First-principles data

crystal  system  functional  relaxation of the top interlayer spacing (negative if it contracts) [%]
Cu-terminated C2/m CuAl(100) with a flat, clean surface  cut with its top layer 0.14 Å above the next (Al) layer, primitive surface cell, cell with β = 125°  r2SCAN  -5.2
ideal flat Al-terminated NiAl(100) surface in the CsCl-type phase, free of adsorbates  periodic surface cell of 131 Å²  r2SCAN  -7.1